Q: What does DFT-PBE give for a Ru dopant on a Ta site (RuTa) in cubic K2 Nb1 O6 Ta1 [Fm3̄m] (1 in every 4 substituted)?
A: The total spin moment ms of the cell is 3.001 μB.

Task: estimate the DFT-r2SCAN result for a neutral F interstitial (Fᵢ) in monoclinic Al1 In1 N6 Sc4 [C2/m] (supercell of 48 atoms).
Answer: total spin moment ms of the cell 1 μB and largest local magnetic moment (spin contribution) 0.528 μB

Task: estimate the DFT-PBE result for an Ag dopant on a Mg site (AgMg) in ringwoodite (Mg₂SiO₄) (1 in every 16 substituted).
Answer: total spin moment ms of the cell 1 μB and largest local magnetic moment (spin contribution) 0.382 μB

Q: What does DFT-r2SCAN give for a neutral Pd-site vacancy (VPd) in orthorhombic Br4 Cs1 K1 Pd1 [Pmmm] (supercell of 28 atoms)?
A: The total spin moment ms of the cell is 2 μB and the largest local magnetic moment (spin contribution) is 0.403 μB.

Q: What does DFT-PBEsol give for a neutral S antisite on the Na site (SNa) (site 2 of 2) in β-NaS [P6₃/mmc] (supercell of 32 atoms)?
A: The total spin moment ms of the cell is 0.991 μB and the largest local magnetic moment (spin contribution) is 0.172 μB.

Task: estimate the DFT-PBE result for an As dopant on an O site (AsO) (site 3 of 3) in orthorhombic Ge3 O8 Si1 [Cmmm] (1 in every 16 substituted).
Answer: total spin moment ms of the cell 0.999 μB and largest local magnetic moment (spin contribution) 0.340 μB

Task: estimate the DFT-HSE06 result for a neutral Tl-site vacancy (VTl) in a sheet of O1 Tl2 (supercell of 36 atoms) (remark: doubtful).
Answer: total spin moment ms of the cell 1 μB

Q: What does LAK give for a neutral Ge-site vacancy (VGe) in orthorhombic Ge1 Si3 [Pmn2₁] (biaxially strained by +1.5% in the (001) plane, cell of 32 atoms)?
A: The total spin moment ms of the cell is 2 μB and the largest local magnetic moment (spin contribution) is 0.173 μB.

Q: What does PBEsol+U give for a neutral Cs vacancy (site 3 of 3) in CsMnCl3 [R3m] (30-atom cell)?
A: The total spin moment ms of the cell is 9 μB and the largest local magnetic moment (spin contribution) is 4.403 μB.

Q: What does DFT-r2SCAN give for a neutral Li antisite on the Sr site (LiSr) in rhombohedral Li1 O6 Sb1 Sr3 [R3̄c] (supercell of 44 atoms)?
A: The total spin moment ms of the cell is 1 μB and the largest local magnetic moment (spin contribution) is 0.073 μB.

Q: What does revPBE give for Bi substituting for Sn in SnSi5C6 [R3] (1 in 4) (remark: doubtful: the moment doesn't fit the electron count, so bands are partly filled on this k-mesh)?
A: The total spin moment ms of the cell is 0.776 μB and the largest local magnetic moment (spin contribution) is 0.121 μB.

Task: estimate the DFT (LDA) result for Pb substituting for In (site 4 of 4) in In4Se3S [P3m1] (under +1% of biaxial strain in the (0001) plane, 25% Pb) (remark: doubtful).
Answer: total spin moment ms of the cell 0.009 μB and largest local magnetic moment (spin contribution) 0.002 μB

Task: estimate the DFT (LDA) result for a neutral Nb interstitial (Nbᵢ) in orthorhombic Nb1 O6 Pb2 Sc1 [Amm2] (supercell of 30 atoms) (remark: doubtful).
Answer: total spin moment ms of the cell 0.292 μB and largest local magnetic moment (spin contribution) 0.079 μB

Q: What does TPSS give for a Cd dopant on a Na site (CdNa) in nitratine (NaNO₃) (1 in every 8 substituted)?
A: The total spin moment ms of the cell is 0.997 μB and the largest local magnetic moment (spin contribution) is 0.071 μB.

Task: estimate the DFT-PBEsol result for a Ge dopant on a Sb site (GeSb) in tetragonal Cu1 Mn1 Sb1 [I4̄m2] (1 in every 8 substituted) (remark: doubtful: the result may have an error that comes from the set-up or the analysis).
Answer: total spin moment ms of the cell 0.062 μB

Task: estimate the DFT (LDA) result for a neutral Ge vacancy (4-fold site) in Ge2SiN4 [Imma] (28-atom cell).
Answer: total spin moment ms of the cell 0.006 μB and largest local magnetic moment (spin contribution) 0.001 μB

Q: What does DFT-r2SCAN give for a Cl dopant on an O site (ClO) (site 2 of 4) in orthorhombic Cu2 H1 O5 P1 [Pnnm] (1 in every 20 substituted) (remark: doubtful: the moment doesn't fit the electron count, so bands are partly filled on this k-mesh)?
A: The total spin moment ms of the cell is 6.427 μB and the largest local magnetic moment (spin contribution) is 0.685 μB.

Task: estimate the DFT-PBE result for a neutral P interstitial (Pᵢ) in trigonal Ga1 In1 P2 [P3m1] (supercell of 36 atoms) (remark: doubtful: the moment doesn't fit the electron count, so bands are partly filled on this k-mesh).
Answer: total spin moment ms of the cell 0.749 μB and largest local magnetic moment (spin contribution) 0.123 μB

Q: What does PBE+D3 give for an O dopant on a N site (ON) (site 2 of 2) in beta-Si₃N₄ (1 in every 16 substituted) (remark: doubtful)?
A: The total spin moment ms of the cell is 0.110 μB and the largest local magnetic moment (spin contribution) is 0.005 μB.

Task: estimate the DFT-PBE result for a neutral N-site vacancy (VN) in c-BN (supercell of 32 atoms).
Answer: total spin moment ms of the cell 1 μB and largest local magnetic moment (spin contribution) 0.064 μB

Task: estimate the DFT-PBE result for a Ta dopant on a Mo site (TaMo) (site 1 of 3) in trigonal Mo3 S1 Se7 W1 [P3m1] (1 in every 9 substituted) (remark: doubtful).
Answer: total spin moment ms of the cell 0.000 μB and largest local magnetic moment (spin contribution) 0.000 μB

Q: What does DFT-PBEsol give for a neutral Ti-site vacancy (VTi) in cubic Cs1 F3 Ti1 [Pm3̄m] (supercell of 40 atoms)?
A: The total spin moment ms of the cell is 10.02 μB and the largest local magnetic moment (spin contribution) is 1.610 μB.

Task: estimate the PW91 result for a Si dopant on a P site (SiP) in wurtzite AlP (1 in every 18 substituted) (remark: doubtful: the moment doesn't fit the electron count, so bands are partly filled on this k-mesh).
Answer: total spin moment ms of the cell 0.500 μB and largest local magnetic moment (spin contribution) 0.072 μB

Q: What does DFT-PBE give for a Te dopant on a Cl site (TeCl) in tetragonal Cl2 Mg1 [P4₂/mnm] (-1% (001) epitaxial strain, dopant fraction 1/16)?
A: The total spin moment ms of the cell is 1 μB and the largest local magnetic moment (spin contribution) is 0.457 μB.